Calculated properties

IrCuZnGa, (100) film, about 10 Å thick
functional: r²SCAN
near-Fermi-level density of states (DOS, window half-width ≈ 0.2 eV): 0.315 states/eV per atom

YRhZn2Cd2 (Imm2)
functional: r²SCAN
formation energy from the elements: -0.34 eV/atom

La9In3N2 (P-3m1), neutral carbon in an interstitial position (C_i), 28 atoms per supercell
functional: r²SCAN
near-Fermi-level density of states (DOS, window half-width ≈ 0.4 eV): 0.645 states/eV per atom

MgHg3STe3 (Cm)
functional: SG4
average volume per atom: 31.4 Å³ per atom

U3Pd2PtIn3 (P-6)
functional: r²SCAN
net spin moment: 0.87 μB/atom

Rb2AgCl7 (C2/m), (100) slab, 10.0 Å slab
functional: PBEsol
E_vac − E_VBM: 6.06 eV

Mg3ZnGa4 (P-1), neutral gallium-on-magnesium antisite defect (Ga_Mg) (12-fold site), 32 atoms per supercell, pure elements as reference
functional: vdW-DF2
remark: doubtful: it includes the strain energy of another functional's geometry
formation energy: 0.21 eV

LuRe2 (P6_3/mmc), (10-10) slab, 9.2 Å slab
functional: HSE06
calculated energy gap: 0.00 eV

TiPt2S2Se4 (P-3m1)
functional: r²SCAN+D3(BJ)
near-Fermi-level density of states (DOS, window half-width ≈ 0.4 eV): 0.300 states/eV per atom

MoRu4Al3 (I4/mmm), (100) surface, 10.6 Å film
functional: HSE06
remark: doubtful: it includes the strain energy of another functional's geometry
specific surface energy: 2.82 J/m^2

NaAgGa2S4 (I-4), neutral sulfur-on-silver antisite defect (S_Ag), 32 atoms per supercell, pure elements as reference
functional: HSE06
remark: doubtful: it includes the strain energy of another functional's geometry
formation energy: 2.31 eV

Mg5Ag2Zn (Pbam), neutral silver-site vacancy (V_Ag), 32 atoms per supercell
functional: LDA
near-Fermi-level density of states (DOS, window half-width ≈ 0.4 eV): 0.286 states/eV per atom

La2AlSi (Amm2)
functional: LDA
near-Fermi-level density of states (DOS, window half-width ≈ 0.2 eV): 0.950 states/eV per atom
average v_F: 2.596 10⁵ m/s

NbAu (Cmme), (100) slab, 3.6 Å slab
functional: MS-PBEl
near-Fermi-level density of states (DOS, window half-width ≈ 0.2 eV): 0.831 states/eV per atom

LaScPd2Ga2, slab cut parallel to the (10-10) plane, approximately 12 Å thick
functional: PBEsol
near-Fermi-level density of states (DOS, window half-width ≈ 0.2 eV): 0.808 states/eV per atom

PtZn7 (Fm-3m), Au substituting for Pt, 1 in 4
functional: optB88-vdW
near-Fermi-level density of states (DOS, window half-width ≈ 0.4 eV): 0.289 states/eV per atom